DFT results

Ge1 La2 Zn1 (Fm3̄m)
functional: vdW-DF2
density of electronic states g(E) within roughly 0.4 eV on either side of the Fermi level: 0.822 states/eV per atom

Ag2Ga2SSe3 (C2), (100) surface, 16.3 Å film
functional: DFT-PBEsol
surface energy: 0.66 J/m^2

SnPt2STe4Se (Cm)
functional: MS1
remark: doubtful: it includes the strain energy of another functional's geometry
formation energy referenced to the Cm phases of SnPt₂SSe₅ and SnPt₂STe₅: -3.044 meV per atom

Ca2 Pd3 Zn1 (R3̄m), Zr at the Ca position (Zr_Ca), 1/8 substitution
functional: DFT (LDA)
density of electronic states g(E) within roughly 0.4 eV on either side of the Fermi level: 0.450 states/eV per atom

As8 Te3 (C2/m), neutral As vacancy (V_As) (site 4 of 4), cell size N_atoms = 33
functional: rMS-RPBEl
remark: doubtful: the average over energy may be far from the value at the Fermi level itself, and can even change the other way
density of electronic states g(E) within roughly 0.4 eV on either side of the Fermi level: 0.285 states/eV per atom

rock-salt columbium carbide, Al at the Nb position (Al_Nb), 1/27 substitution
functional: DFT-r2SCAN
unit-cell parameter a: 4.474 Å
⟨dNN⟩ (dopant site, 6-fold coordination): 2.187 Å
atomic volume change ΔΩ/Ω0: -0.511 %

Mn1 Mo1 Sc2 (110) surface (P4mm), 4.3 Å thin film
functional: HISS
density of electronic states g(E) within roughly 0.2 eV on either side of the Fermi level: 0.931 states/eV per atom

SnGe4Si (P3m1), Bi substituting for Ge (next to 1 Si and 3 Sn), 1 in 16
functional: DFT-r2SCAN
calculated energy gap between occupied and unoccupied states: 0.000 eV

HfSnO4, (001) film, about 10 Å thick (on the ordered crystal's own axes)
functional: HSEsol
calculated min. direct gap: 3.924 eV

P1 Pd8 Zn2 (P4/mmm), Hg at the Zn position (Hg_Zn), 1/8 substitution
functional: DFT-HSE06
remark: doubtful: it includes the strain energy of another functional's geometry
substitutional energy: 0.71 eV

As1 B4 P2 Sb1 (R3m), neutral As vacancy (V_As), supercell size: 72 atoms, reference: pure elements
functional: DFT-PBEsol
energy of formation: 5.46 eV

Au1 Co1 Cu1 N1 Ni1 (Pmmm)
functional: DFT-PBEsol
density of electronic states g(E) within roughly 0.4 eV on either side of the Fermi level: 0.752 states/eV per atom
electron spin polarization in an energy window around EF: -38.85 %
maximum site-projected spin moment: 1.065 μ_B
formation energy referenced to the P4/mmm phases of Ni₂AuCuN and Co₂AuCuN: 3.747 meV per atom

Sb2SeTe2, neutral Sb vacancy (next to 2 Se and 4 Te) in a sheet, 20-atom cell, from the pure elements
functional: DFT-r2SCAN
energy of formation: 1.77 eV

Al8 Pt1 (I4/mmm), Ni at the Pt position (Ni_Pt), 1/8 substitution
functional: DFT-r2SCAN
unit-cell parameter a: 8.396 Å
lattice parameter c: 3.942 Å
⟨dNN⟩ (dopant site, 12-fold coordination): 2.718 Å
atomic volume change ΔΩ/Ω0: -0.371 %

Cu3 Mg4 Rh1 (P4/mmm)
functional: DFT-r2SCAN
unit-cell parameter a: 4.402 Å
lattice parameter c: 6.208 Å

Ag3 Te4 V1 (Pmn2₁), Ta at the vanadium position (Ta_V), 1/4 substitution
functional: DFT (LDA)
remark: doubtful: it includes the strain energy of another functional's geometry
substitutional energy: 0.10 eV